DFT results

Formula, Space group, System, Theory, Remark, Result
S2WZr, Pmm2, -2% axial strain in the [010] direction, GFN1-xTB (tight binding), doubtful: it relaxed to a cell whose proportions differ from the given one's by over 8%, calculated band gap 0.00 eV
spinel zinc chromite, -, "ε_biax = +2.4% in the (001) plane, all other strains zero", DFT (PBEsol), not the ground state, lowest q = 0 optical phonon frequency ν_opt (minus sign if imaginary) 159.4 1/cm